As atom on the Si site of a Si dangling bond backed by three N, near the interface of Si3N4 on the polar faces of GaN, 5.1 Å into amorphous Si3N4 from interface 2 (N face, (000-1), of GaN); TASK (remark: one site in one model; shallow levels aren't counted); thermodynamically stable charge state for E_F at the GaN valence band maximum: 0.00 e; stable defect charge state at E_F = E_C of GaN: -2 e
interstitial H atom near the interface of Al2SiO5 with GaN(0001), GaN side of interface 1 ((0001) Ga face, adjoining Al2SiO5), distance 1.8 Å, bonded neighbors 1 N for charge +1 and 1 Ga for charge -1; r²SCAN (remark: one site in one model; shallow levels aren't counted; its depth differs with its charge); thermodynamically stable charge state for E_F at the GaN valence band maximum: 1 e; stable defect charge state at E_F = E_C of GaN: -1 e